First-principles data

Task: estimate the DFT (PBEsol) result for the point defect Vac_{Bi}× in tetragonal Cs₂Lu₂Bi₂S (I4/mmm, tetragonal) (vs. pure elements, 35 atoms/cell).
Answer: defect formation energy 2.05 eV